DFT results

pristine NiAl(110), reaction HfCp(NMe2)3 → Hf(NMe2)3* + C5H5* (HfCp(NMe2)3 = (cyclopentadienyl)tris(dimethylamido)hafnium), 0.92 nm² of surface per supercell | r2SCAN+rVV10 (remark: crowded by its periodic images) | atoms-in-molecules (AIM) charge of the reacting Ni atom at the transition state -1.48 e | atoms-in-molecules (AIM) charge of the reacting Hf atom at the transition state 2.22 e